amorphous Ga-Zn mixed oxide with a molar Ga-to-Zn ratio of 1:5, O atom (neighbours Zn at 1.95 Å (which has 4 O), Zn at 1.97 Å (4 O), Zn at 1.99 Å (4 O), Zn at 2.01 Å (4 O); 2.16 Å from the defect) at an O vacancy (charge +2; the missing O was bonded to 4 Zn; nearest metals Zn at 2.1 Å, Zn at 2.4 Å, Zn at 2.5 Å, Zn at 2.5 Å and Zn at 3.0 Å); HSE06 ΔSCF on r²SCAN geometries (remark: not checked against measurements; a learned potential made the glass; without the cell's charged background, about 0.2 eV higher per unit of positive charge); core-electron binding energy shift ΔCEBE of O 1s from the O mean in the defect-free film 0.34 eV